DFT results

1. amorphous Ga-Zn mixed oxide with a molar Ga-to-Zn ratio of 5:1, O atom (neighbours Ga at 1.82 Å (which has 4 O), Ga at 1.87 Å (4 O), Zn at 2.26 Å (5 O)), quenched structure 4 without defects, reorganized into a lower-energy form, spectrum broadened by 1 eV, energy scale aligned using the measured ZnO peak: r2SCAN with half a core hole (remark: not checked against measurements; a learned potential made the glass) O K-edge absorption cross section at the 1st of 3 peaks 1.29 Mb, cross section at the 2nd of 3 maxima in the O K-edge NEXAFS 1.06 Mb, oxygen K-edge X-ray absorption cross section at peak 3 of 3 0.46 Mb
2. a-InGaZnO₄ obtained at a quenching rate of 270 K ps⁻¹, O atom (neighbours In at 2.03 Å (which has 5 O), In at 2.15 Å (5 O), In at 2.28 Å (6 O)), pristine, quenched model 8, 1 eV broadening, energies calibrated against the measured ZnO peak: LAK with a full core hole on r2SCAN geometries (remark: not checked against measurements; a learned potential made the glass) O K-edge absorption cross section at the 1st of 4 peaks 1.01 Mb, cross section at the 2nd of 4 maxima in the O K-edge NEXAFS 0.73 Mb, oxygen K-edge X-ray absorption cross section at peak 3 of 4 0.42 Mb, oxygen K-edge X-ray absorption cross section at peak 4 of 4 0.50 Mb